Computed values

According to HSE06@PBE, BeWO4 [F-43m] has a calculated energy band gap of 6.5 eV.